First-principles data

compound & symmetry & case & theory & result \\
\hline
Pt6Ni5Si & Cmmm & (010) surface, 17.3 Å film & DFT-LDA & density of states within about 0.2 eV of the Fermi level 1.489 states/eV per atom; spin polarisation near the Fermi level -41.11 %; largest spin moment on one atom 0.693 μB \\
ScPd2Ga & Fm-3m & - & LDA (VWN) & density of states within about 0.2 eV of the Fermi level 0.494 states/eV per atom; mean Fermi velocity 6.215 10⁵ m/s \\
Ir3Ni & P4/mmm, No. 123 & - & DFT (PBEsol) & density of states within about 0.2 eV of the Fermi level 1.095 states/eV per atom; mean Fermi velocity 4.076 10⁵ m/s; shear modulus (Hill average) 197.2 GPa; Young's modulus (Hill average) 496.4 GPa; elastic constant C11 642.4 GPa; elastic constant C12 175.9 GPa \\
TaCrAlC & P-6m2 & - & DFT-LDA & density of states within about 0.2 eV of the Fermi level 0.659 states/eV per atom; spin polarisation near the Fermi level 15.63 %; largest spin moment on one atom 0.256 μB \\
Ba3Au4Cu2 & C2/m & - & DFT (r2SCAN) & density of states within about 0.2 eV of the Fermi level 0.368 states/eV per atom \\
Pd4Ag(010) & Immm, No. 71 & 7.8 Å film & N12 & density of states within about 0.2 eV of the Fermi level 1.732 states/eV per atom \\
HfZr2Ag(110) & P4/mmm, No. 123 & 8.9 Å film & DFT (r2SCAN) & density of states within about 0.2 eV of the Fermi level 1.146 states/eV per atom \\
Fe2PdNi6(001) & C2/m, No. 12 & 21.4 Å film & DFT (r2SCAN) & density of states within about 0.2 eV of the Fermi level 0.906 states/eV per atom; spin polarisation near the Fermi level -68.13 %; largest spin moment on one atom 3.127 μB \\
V4MoIr5(101) & P4/mmm, No. 123 & 5.4 Å film & DFT (r2SCAN) & density of states within about 0.2 eV of the Fermi level 0.984 states/eV per atom \\
TiCuAl(11-20) & P-6m2, No. 187 & 6.3 Å film & r2SCAN+rVV10 & density of states within about 0.2 eV of the Fermi level 0.914 states/eV per atom \\
CaHg & - & film with its surfaces parallel to the (110) planes, about 10 Å thick, with Mg for the outermost Hg & PBEsol+D3 & density of states within about 0.2 eV of the Fermi level 0.804 states/eV per atom \\
BaPd2SnSb & P21/m & (010) surface, 4.7 Å film & r2SCAN+SOC & density of states within about 0.2 eV of the Fermi level 0.712 states/eV per atom \\
Ti4VN4 & I4/m & (001) surface, 8.4 Å film & DFT (PBEsol) & density of states within about 0.2 eV of the Fermi level 0.491 states/eV per atom \\
Ni3GeSi & P-6m2 & (11-20) surface, 11.4 Å film & vdW-DF & density of states within about 0.2 eV of the Fermi level 0.534 states/eV per atom \\
BaRu2As2 & - & film with its surfaces parallel to the (101) planes, about 8 Å thick (on the ordered crystal's own axes), with Bi for the outermost As & DFT (r2SCAN) & density of states within about 0.2 eV of the Fermi level 0.836 states/eV per atom \\
Mg3IrCu(001) & Cmcm, No. 63 & 8.9 Å film & hybrid DFT (HSE06) & density of states within about 0.2 eV of the Fermi level 0.341 states/eV per atom \\